Simulation summary

Formula, System, Theory, Remark, Solute-induced increase in specific grain boundary resistance [fΩ m²], AR [fΩ m²], Electron reflection coefficient R (mean) [%], Landauer conductance per unit area [×10¹⁵ S/m²]
C11b MoSi2 bicrystal with Cl-for-Mo substitution at its (112)[1-10] symmetric tilt boundary, GB solute coverage = 1.22 atoms nm⁻², r²SCAN + Landauer transport, "this method missed its lab check on pure metals' clean boundaries; may not be converged; sensitive to the cell, as the crystal has few channels", 6, 20.9, 73.0, 0.03502